Computed values

Within rev-vdW-DF2, the band of the rock of GeH3 bonded to Ge (2 modes per cell) at the reacting site after the step GeH4(g) → GeH3* + H* (at the two atoms of one dimer (bare Ge and bare Ge)) on otherwise H-covered Si(001)-2×1 (2.4 nm² cell) (remark: not checked against measurements; the product may have lower forms) is found to have an I_IR per cell (E ⊥ surface) of 1.3 km/mol.